formula  space group  case  theory  electronic DOS in a window of about ±0.2 eV centered on the Fermi energy [states/eV per atom]
IrLa2Pd  #225  (110) surface plane, 5.0 Å thin film  r²SCAN  0.592